| crystal | case | theory | remark | result |
|---|---|---|---|---|
| clean molybdenum (110) surface | reaction [C4H7O]* + Ru(EtCp)2 → EtCp* + [C4H7O]Ru(EtCp)* (Ru(EtCp)2 = bis(ethylcyclopentadienyl)ruthenium) at a full inhibitor layer of butanal (bound by butanal → C4H7O* + ½ H2; 5.9 per nm²), less one molecule per cell,, cell footprint 1.54 nm², gas pressure set to 10 Pa | transition-state theory on r2SCAN+rVV10 | not checked against measurements; from a constrained structure, not a true saddle; the final products' energy is unknown; with estimated vibrations | log10 of the net rate per site in s⁻¹, ignoring competing reactions (150 °C) -65.2; log10 of the net rate per site in s⁻¹, ignoring competing reactions (250 °C) -53.0; log10 of the net rate per site in s⁻¹, ignoring competing reactions (350 °C) -44.7 |
| NH2/NH-terminated amorphous Si3N4 (4.3 NH2/nm², 4.3 NH/nm²) | reaction N-H* + Ru(EtCp)2 → N-Ru(EtCp)* + EtCpH (Ru(EtCp)2 = bis(ethylcyclopentadienyl)ruthenium) at a full inhibitor layer of acetic acid (bound by AcOH + NH2* → C2H3O2* + NH3; 4.3 per nm²), cell footprint 1.16 nm², gas pressure set to 10 Pa | transition-state theory on optB88-vdW//r2SCAN+rVV10 | not checked against measurements; a spectator ligand has slipped on or left its metal; its edge-sharing tetrahedra may be unusually reactive; one patch of a glass that a learned potential made; the slab has a lower form; with estimated vibrations | log10 of the net rate per site in s⁻¹, ignoring competing reactions (150 °C) -22.7; log10 of the net rate per site in s⁻¹, ignoring competing reactions (250 °C) -18.7; log10 of the net rate per site in s⁻¹, ignoring competing reactions (350 °C) -15.9 |
| a 3-atom Ru cluster on Rh(111) | lowest form found, unreacted with the surface | RPBE | the same calculation in r2SCAN+rVV10 missed its lab check; its magnetic state differs between methods | binding energy per atom against isolated adatoms (positive if bound) 0.60 eV; energy to detach one atom as an isolated adatom 1.08 eV; energy per atom relative to the bulk metal 1.39 eV; binding energy per atom against free atoms (positive if bound) 4.58 eV |
| amorphous SiO2 surface model (OH coverage = 4.1 nm⁻²) | band of the bend of OH bonded to Si (the 3rd highest in wavenumber of 3 such; 4 modes per cell) at the reacting site before the step O-H* + SiMe3Cl → O-SiMe3* + HCl, supercell cross-section 1.5 nm² | r2SCAN+rVV10 | one small patch, and a learned potential made the glass | share of the named motion in the band 63 % |
| gas-phase dissociative electron attachment e⁻ + Cu(acac)(PH3) → Cu(PH3) + acac⁻ | acac: acetylacetonato | PBE0-D3(BJ)//ωB97X-D3(BJ) | not checked against measurements | thermochemical threshold energy at 0 K 1.49 eV |
| gaseous SiH3(hfac)⁻ | doublet, anion of: (hexafluoroacetylacetonato)silane | ωB97X-D3(BJ) | - | Hirshfeld spin population on the hexafluoroacetylacetonato ligand 0.97 |
| clean (101) face of TiO2 in the anatase structure | F atom (bonded to Ti of the surface) of reacted F2 (split into 2 × F (on Ti)), adsorbed at a surface density of 0.86 × 10¹⁴ per cm² | r2SCAN+rVV10 | other products may be lower | bond length F-Ti (to the surface) 1.77 Å; height above the adsorbate-free surface's top heavy atom 1.1 Å |
| aqueous conversion of [Ga(C2H4NO2)(H2O)4]²⁺ (octahedral, singlet, ligand bound by 1 amine N and 1 carboxyl O) to [Ga(C2H5NO2)(OH)(H2O)4]²⁺ (octahedral, singlet, ligand bound by 1 carboxyl O, protonated at amine N) | balanced by liquid water; ligand, in any protonation state: glycinate | r2SCAN-D4/SMD//B3LYP-D4 with no outer waters | not checked against measurements | standard Gibbs energy change at 25 °C -2.3 kJ/mol |